* wurtzite AlN(0001) capacitor with short-circuited Pt(111) electrodes, 8 cation planes thick, fcc Pt strained to fit the film, abrupt single-domain model, with 1 N removed and 1 O added for each outermost cation at its top interface, polarized away from the top interface: r2SCAN+rVV10 (remark: not checked against measurements) bulk ⟨Δz⟩ (mean out-of-plane polar cation–anion offset) 0.59 Å
* metal–ferroelectric–metal stack (P4mm PbZr0.5Ti0.5O3 (001) film, RuO2 (101) electrodes with O termination, short-circuited), 11 cation planes thick, ending in (Zr,Ti)O2, ordered alloy, rutile RuO2 strained to fit the film, abrupt single-domain model: r2SCAN+rVV10 (remark: not checked against measurements) bulk ⟨Δz⟩ (mean out-of-plane polar cation–anion offset) 0.42 Å
* zero-bias junction of FE ZrO2(001) (Pca2_1) with C-terminated TiC(111) on both sides, 8 cation planes thick, rock-salt TiC strained to fit the film, single domain, polarization counted from cubic fluorite, polarity named as it started: r2SCAN+rVV10 (remark: not checked against measurements) bulk ⟨Δz⟩ (mean out-of-plane polar cation–anion offset) 0.29 Å